crystal & method & remark & activation enthalpy at 298 K (from separated reactants, doublet path) [kJ/mol] \\
\hline
the gas-phase abstraction Ti(CH3)Cl3 + SiCl3 → Ti(CH3)Cl2 + SiCl4 & PW6B95-D3(BJ)//ωB97X-D3(BJ) & the same calculation in ωB97M-V missed its lab check on activation energies & -3.6 \\